Simulation summary

## FeCo<sub>2</sub>Ir<sub>2</sub>ZnGa<sub>2</sub> (Imma)
DFT-r2SCAN results
calculated density: 12.43 g/cm^3
avg. NN distance r<sub>NN</sub>: 2.508 angstrom
lattice parameter along the a axis: 5.863 angstrom
lattice parameter b: 11.75 angstrom
unit-cell parameter c: 5.916 angstrom

## Fe<sub>9</sub>Se<sub>8</sub> (Fm-3m)
DFT-PBEsol results
remark: doubtful
calculated density: 6.805 g/cm^3
avg. NN distance r<sub>NN</sub>: 2.352 angstrom
lattice parameter along the a axis: 10.35 angstrom
average Fe-site bond length (first coordination sphere): 2.385 angstrom